Simulation summary

Task: estimate the r2SCAN result for indium at the titanium position (In(Ti)) (site 1 of 2) in HfWTi2O8 (hafnium tungsten titanium oxide) in Pmm2, orthorhombic (1 of 4 replaced) (remark: doubtful: the cells may differ in a second way, such as a distortion that only some of them made, so their differences needn't come from the stated change).
Answer: D(E) averaged from about 0.4 eV below to about 0.4 eV above E_F 0.098 states/eV per atom